{"formula": "InPd4BiSb2", "sg": "Cm", "case": "Cm configuration", "xc": "HISS", "mean density of states in a window of roughly ±0.4 eV centred on EF [states/eV per atom]": 0.326}
{"formula": "Sb3Te4", "sg": "P63/m", "xc": "PBEsol+D4+SOC", "remark": "doubtful: it includes the strain energy of another functional's geometry", "formation energy per atom [eV atom⁻¹]": 0.11}
{"formula": "Ti3Si5C8", "sg": "P3m1", "xc": "SevenNet-l3i5 (machine-learned potential)", "formation energy per atom [eV atom⁻¹]": -0.16}
{"formula": "YPt2P2", "sg": "P4/nmm", "xc": "rMS-RPBEl", "mean density of states in a window of roughly ±0.2 eV centred on EF [states/eV per atom]": 0.225}
{"formula": "Nb4CrCuB4", "sg": "P4/m", "xc": "HSE06 hybrid DFT", "V/N [Å³ per atom]": 11.3}
{"formula": "Y2ScTiO6", "sg": "R-3", "xc": "SevenNet-l3i5+D3(BJ) (machine-learned potential)", "single-crystal elastic constant C44 [GPa]": 39.24, "Hill-averaged Poisson ratio": 0.315, "vL (polycrystal) [km s⁻¹]": 6.195, "S-wave velocity of the polycrystalline material [km s⁻¹]": 3.217, "Debye temperature derived from elastic moduli [K]": 465.6}
{"formula": "Y4FeZn3", "sg": "P4/mmm", "xc": "HSE06 hybrid DFT", "remark": "doubtful: the cell isn't fully relaxed", "V/N [Å³ per atom]": 23.1}
{"formula": "BaAgAlF6", "sg": "P312", "xc": "AM05", "me* [m_0]": 0.62}
{"formula": "Ba2NiP2", "sg": "I4/mmm", "case": "under 3 GPa pressure", "xc": "r2SCAN meta-GGA", "remark": "doubtful: the average over energy may be far from the value at the Fermi level itself, and can even change the other way", "mean density of states in a window of roughly ±0.2 eV centred on EF [states/eV per atom]": 0.337}
{"formula": "W2AlC", "sg": "P63/mmc", "xc": "r2SCAN meta-GGA", "mean density of states in a window of roughly ±0.2 eV centred on EF [states/eV per atom]": 0.599, "Voigt–Reuss–Hill shear modulus [GPa]": 102.8, "VRH Young's modulus [GPa]": 266.8, "single-crystal elastic constant C11 [GPa]": 320.4, "single-crystal elastic constant C12 [GPa]": 98.56, "single-crystal elastic constant C13 [GPa]": 213.9}
{"formula": "TiSiGe", "sg": "Amm2", "case": "+1.5% (010) biaxial strain, out-of-plane dimension fixed", "xc": "HSE06 hybrid DFT", "calculated bandgap energy [eV]": 0.00}
{"formula": "Nb3MoRu2", "sg": "P4/mmm", "xc": "GGA-PBEsol", "V/N [Å³ per atom]": 15.7}
{"formula": "ScHfNO2", "sg": "I212121", "case": "(001)-plane biaxial strain: +1%", "xc": "MACE-MPA-0 (machine-learned potential)", "V/N [Å³ per atom]": 12.5}
{"formula": "Eu2AgAuAs2", "sg": "P-6m2", "case": "uniaxially strained by +1% along [1-100]", "xc": "MACE-MPA-0 (machine-learned potential)", "V/N [Å³ per atom]": 24.3}
{"formula": "SrCa3Ag4", "sg": "P3m1", "xc": "r²SCAN+rVV10", "V/N [Å³ per atom]": 31.8}
{"formula": "LaNi2AsN", "sg": "Cmcm", "case": "under +1.5% shear between [001] and [010]", "xc": "GGA-PBEsol", "power reflection coefficient at 589 nm [%]": 44.10, "index of refraction at 589 nm": 2.534, "extinction coefficient at 589 nm": 2.375, "index of refraction at 193 nm": 2.179, "extinction coefficient at 193 nm": 1.566}
{"formula": "Fe3Co2", "sg": "P-3m1", "case": "-4.5% (0001) biaxial strain, out-of-plane dimension fixed", "xc": "BEEF-vdW", "net spin moment [Bohr magnetons per atom]": 2.22}
{"formula": "TaRh5", "sg": "Cmmm", "xc": "PET-OMat-S (machine-learned potential)", "formation energy per atom [eV atom⁻¹]": -0.38}
{"formula": "C15H10Se2", "sg": "P-1", "xc": "rVV10", "remark": "doubtful", "hole effective mass (harmonic mean over directions) [m_0]": 4.928}
{"formula": "Hf2Rh3", "sg": "I4/mmm", "xc": "r2SCAN meta-GGA", "V/N [Å³ per atom]": 16.5}
{"formula": "Rh3Co4Ti", "sg": "Pmm2", "case": "with the lattice vectors of Rh3Co4Ni", "xc": "r2SCAN meta-GGA", "remark": "doubtful", "mean density of states in a window of roughly ±0.2 eV centred on EF [states/eV per atom]": 0.978, "spin polarization near the Fermi level [%]": -20.00, "largest atomic spin magnetic moment [Bohr magnetons]": 1.962}
{"formula": "Cu3SbSe4", "sg": "I-42m", "case": "-2.25% biaxial strain in the (110) plane", "xc": "HSE06 hybrid DFT", "mean density of states in a window of roughly ±0.2 eV centred on EF [states/eV per atom]": 0.065}
{"formula": "VPdPt", "sg": "Pmmn", "xc": "mBEEF", "calculated bandgap energy [eV]": 0.00}
{"formula": "LaFeO3", "sg": "P4mm", "experiment": "LaFeO3 (Pnma): ordered moment = 4.6 μB (for Fe)", "xc": "HSE06 hybrid DFT", "largest atomic spin magnetic moment [Bohr magnetons]": 4.075, "median ħω of optical transitions [eV]": 8.554}